Computed values

* *RuO$_4$ → *RuO$_3$ + *O on Ru(0001) predosed with hydrogen to 11.8 atoms nm⁻², 1.02 nm² cell: harmonic transition-state theory on RPBE//rev-vdW-DF2 (remark: it may split as it lands; may be too fast, as any rise to the separated fragments isn't counted) log10(k$_1$/s⁻¹), forward step, T = 200 °C 9.1, log10(k$_1$/s⁻¹), forward step, T = 300 °C 9.6, log10(k$_1$/s⁻¹), forward step, T = 400 °C 10.1
* the reaction Mo(CO)(NO)* → Mo(NO)* + CO* on Mo(321): harmonic transition-state theory on rev-vdW-DF2 (remark: this method missed its lab check on barriers; a lower path, on which other bonds change too, may exist) log10(k$_1$/s⁻¹), forward step, T = 200 °C 4.8, log10(k$_1$/s⁻¹), forward step, T = 300 °C 6.3, log10(k$_1$/s⁻¹), forward step, T = 400 °C 7.3